CsZnGaTe3(001) slab (C2/c); r2SCAN; surface formation energy 0.1 J/m2
Ag2ZnSiO4 (C222_1); HSE06; calculated Eg (direct) 2.51 eV
Ti2Nb3Cd5 (Amm2); r2SCAN; mass per unit volume 8.01 g/cm^3; E_compound − E_competing phases 38 meV/atom; cohesive energy per atom 3.39 eV atom⁻¹; electronic DOS g(EF) 0.70 per eV per atom
Al2Si2O7 (C2/c), temperature: 300; Boltzmann equation in r²SCAN; average lattice thermal conductivity at room temperature from the Boltzmann transport equation with r2SCAN 21.33 W m-1 K-1; lowest directional κL at room temperature (r2SCAN) 19.9 W m-1 K-1; r2SCAN Boltzmann-transport lattice thermal conductivity anisotropy (highest/lowest direction) at room temperature 1.19; ⟨Γ/ω⟩ (phonon BTE, r2SCAN, 300 K) 0.75 %; coherence fraction κC/(κP + κC) at room temperature from r2SCAN BTE calculations 2.56 %
Lu2Sc4SiS5(010) slab (Cmcm); r2SCAN; surface formation energy 1.0 J/m2
NaCuSb2 (Pna2_1); HSE06; V/N 25 A^3/atom
Mg2Mn3O8 (C2/m); r2SCAN; bulk modulus B0 155 GPa
Tl4Si2Te5Se (P-1); r²SCAN+rVV10; formation energy from the elements -0.3 eV atom⁻¹
Zn2GaPN4 (I-4); r²SCANh; static εr 10
Nb5V4O12 (Pmn2_1), double counting: following, bands: r2scan, kelvin: 600, wavelength: 633; r²SCAN+DMFT at 600 K with no U on the anions, paramagnetic, at long wavelengths; long-wavelength refractive index from DMFT 3.17
pyrite platinum diphosphide; Boltzmann transport with scattering in proportion to the density of states (r²SCAN's bands fitted to HSE06's, with spin-orbit coupling); S (n-type, 10²¹ cm⁻³, 600 K, 1/τ ∝ DOS) -6 μV K⁻¹; Seebeck coefficient at 600 K and a hole concentration of 10²¹ cm⁻³ with a scattering rate proportional to the density of states 37 μV K⁻¹
layered LiTiO2 (R-3m); r2SCAN; bulk modulus B0 131 GPa
ScNb3N4 (Pm-3m); r2SCAN; V/N 11 A^3/atom
hafnium carbodiimide (Pbcn); HSE06; BTE-calculated κ_latt in the direction of easiest heat flow at room temperature (DFT-HSE06) 2.95 W m-1 K-1
Rb2AgI (P4/mmm); r²SCAN+rVV10; mass per unit volume 3.55 g/cm^3; E_compound − E_competing phases 154 meV/atom; cohesive energy per atom 2.27 eV atom⁻¹
KVCl6 (C2/c); DD-RSH-CAM; calculated DD-RSH-CAM Eg(min. direct) − Eg(fundamental) 0.00 eV
YSi3O2 (P-3m1); r2SCAN; shear modulus G 65 GPa; Young's modulus 164 GPa
FeSi-type RhSn(100) slab; r2SCAN; E_vac − EF 4.4 eV
CuSbTe2 (Pnma), temperature: 300; derived from AMSET without the carriers' screening of phonons (r²SCAN's bands fitted to HSE06's, with spin-orbit coupling), and from the phonons' Boltzmann equation (r²SCAN+rVV10); figure of merit zT at 600 K and optimal electron doping, with κl scaled from its 300 K value 1.56
SrGa5Si (P4/mmm); r²SCAN, from the optical spectrum; Drude plasma energy ħω_p 6.44 eV
Ba2SnSbO6 (Fm-3m); r2SCAN; formation energy from the elements -2.3 eV atom⁻¹
TaRe4Al4 (I4/mmm); a learned potential, quasi-harmonic to first order, on a structure that the potential relaxed and DFT didn't; coefficient of linear thermal expansion parallel to c at room temperature (machine learning force field) 8.1 ppm/°C
NaSc2S3 (P-3m1); r²SCAN+rVV10; bulk modulus B0 70 GPa
Cs3Rh2Cl9 (P6_3/mmc); AMSET (on r²SCAN's bands); electron drift mobility in the photodiode 1.1 cm² V⁻¹ s⁻¹; hole drift mobility in the photodiode 0.1 cm² V⁻¹ s⁻¹